According to RPBE//r2SCAN+rVV10, the reaction O-H* + SiMe3Cl → O-SiMe2Cl* + CH4 (first ligand exchange) on silanol-terminated SiO2(101) in the α-cristobalite structure, αOH = 4.9 OH/nm² (single silanols only) (cell cross-section 1.63 nm² parallel to the surface) (remark: not checked against measurements) has an adsorption energy before reaction (negative if bound) of 0.14 eV and a reaction energy (from the separated reactants to the separated products, at the best site found) of -1.10 eV.
At the rev-vdW-DF2//r2SCAN+rVV10 level, the etch step (*Ge)(*GeH)(*Si)Si(OH) + HF(g) → (*GeH)(*Si)SiF(OH) + *GeH (HF breaking the Si-Ge back bond) on OH/H-terminated Si0.5Ge0.5(100) (OH on Si and H on Ge in each dimer, alternating sides of the row) (reactant geometry at Si: r(Si–O) = 1.66, r(Si–Si) = 2.36, r(Si–Ge) = 2.39 and 2.47 Å, scissile bond 2.39 Å, A_cell = 1.22 nm²) (remark: not checked against measurements; one random arrangement of the alloy) shows an adsorption energy before reaction (negative if bound) of -0.67 eV and a reaction energy (from the separated reactants to the product) of -0.62 eV.
According to rev-vdW-DF2//r2SCAN+rVV10, the etch step HF(g) → F (on 1 Al) + H (on 1 O) (HF splitting its H-F bond, starting over Al and O) on bare a-Al2O3 slab (simulation cell with a 1.11 nm² cross-section parallel to the surface) (remark: not checked against measurements; one patch of a glass that a learned potential made) has an adsorption energy before reaction (negative if bound) of -0.90 eV and a reaction energy (from the separated reactants to the product) of -2.41 eV.
According to RPBE//r2SCAN+rVV10, the reaction Ga(CH3)3(g) → Ga(CH3)2* + CH3* (dissociative adsorption; Ga(CH3)2 goes to the N atom and CH3 to the Ga atom) at two bonded surface atoms (bare Ga and bare N) on clean GaN(10-10) (ε∥ = −3.0%) (cell cross-section 1.24 nm² parallel to the surface) (remark: not checked against measurements) has an adsorption energy before reaction (negative if bound) of -0.24 eV and a reaction energy (from the separated reactants to the product) of -1.22 eV.
According to rev-vdW-DF2//r2SCAN+rVV10, the reaction SiCl4(g) + H* → SiCl3* + HCl(g) (exchange with a surface group; the two bonds swap partners) at a surface Si atom on H:Si(111) surface (calculated in a cell of 1.15 square nanometers) (remark: not checked against measurements) has an adsorption energy before reaction (negative if bound) of -0.31 eV, a reaction energy (from the separated reactants to the separated products) of 0.39 eV, a reaction energy (from the separated reactants to the adsorbed products, before desorption) of 0.18 eV and a desorption energy of the gaseous product of 0.21 eV.
According to rev-vdW-DF2//r2SCAN+rVV10, the reaction PH3(g) → PH2* + H* (dissociative adsorption) at the two atoms of one dimer (bare Ge and bare Ge) on otherwise Cl-covered Ge(001) with a (2×1) reconstruction (cell cross-section 2.56 nm² parallel to the surface) (remark: not checked against measurements) has an adsorption energy before reaction (negative if bound) of -1.32 eV and a reaction energy (from the separated reactants to the product) of -1.35 eV.
At the rev-vdW-DF2//r2SCAN+rVV10 level, the reaction N-H* + SiH2Cl2 → N-SiH2Cl* + HCl (first ligand exchange) on AlN(10-10) fully covered by NH2 on the top Al sites and H on the top N sites, one per site (cell cross-section 0.93 nm² parallel to the surface) (remark: not checked against measurements) shows an adsorption energy before reaction (negative if bound) of -0.88 eV, a reaction energy (from the separated reactants to the separated products) of 0.03 eV, a reaction energy (from the separated reactants to the separated products, at the best site found) of -0.12 eV, a reaction energy (from the separated reactants to the adsorbed products, before desorption) of -0.41 eV and a desorption energy of the gaseous product of 0.45 eV.
According to rev-vdW-DF2//r2SCAN+rVV10, the reaction Ga(CH3)3(g) + H* → Ga(CH3)2* + CH4(g) (exchange with a surface group; the molecule's C atom bonds to the surface group's H atom, and the rest of the molecule stays on the surface) at a surface P atom on H-covered InP(001)-2×2 (a single H on every dimer, surface cell of 1.39 nm²) (remark: not checked against measurements) has an adsorption energy before reaction (negative if bound) of -0.81 eV, a reaction energy (from the separated reactants to the separated products) of -1.02 eV, a reaction energy (from the separated reactants to the adsorbed products, before desorption) of -1.18 eV and a desorption energy of the gaseous product of 0.16 eV.
According to ωB97M-V//r2SCAN+rVV10, the reaction PH3(g) → PH2* + H* (dissociative adsorption; PH2 goes to the Si atom and H to the C atom) at two bonded surface atoms (bare Si and bare C) on otherwise H-covered 4H-SiC(11-20) (cell cross-section 1.07 nm² parallel to the surface) (remark: not checked against measurements) has an adsorption energy before reaction (negative if bound) of -0.87 eV and a reaction energy (from the separated reactants to the product) of -3.11 eV.
At the RPBE//r2SCAN+rVV10 level, the reaction O-H* + Hf(NMe2)4 → O-Hf(NMe2)3* + HNMe2 (first ligand exchange) on monoclinic ZrO2(-111) with a bridging hydroxyl coverage of 4.5 OH/nm² (cell cross-section 1.33 nm² parallel to the surface) (remark: not checked against measurements) shows an adsorption energy before reaction (negative if bound) of 0.82 eV, a reaction energy (from the separated reactants to the separated products) of -0.33 eV, a reaction energy (from the separated reactants to the separated products, at the best site found) of -0.85 eV, a reaction energy (from the separated reactants to the adsorbed products, before desorption) of 0.37 eV and a desorption energy of the gaseous product of -0.70 eV.
At the r2SCAN+rVV10 level, the reaction O-H* + AlMe2(OiPr) → O-AlMe(OiPr)* + CH4 (first ligand exchange) on amorphous HfO2 with 6.7 OH groups per square nanometer (cell cross-section 1.19 nm² parallel to the surface) (remark: not checked against measurements; one patch of a glass that a learned potential made) shows an adsorption energy before reaction (negative if bound) of -2.55 eV, a reaction energy (from the separated reactants to the separated products) of -3.24 eV, a reaction energy (from the separated reactants to the separated products, at the best site found) of -3.91 eV, a reaction energy (from the separated reactants to the adsorbed products, before desorption) of -3.54 eV and a desorption energy of the gaseous product of 0.30 eV.
At the r2SCAN+rVV10 level, the reaction O-H* + AlMe3 → O-AlMe2* + CH4 (first ligand exchange) on hydroxylated anatase TiO2(001), with 4.7 terminal OH per nm² (1.28 nm² cell) (remark: not checked against measurements) shows an adsorption energy before reaction (negative if bound) of -1.40 eV and a reaction energy (from the separated reactants to the separated products, at the best site found) of -3.01 eV.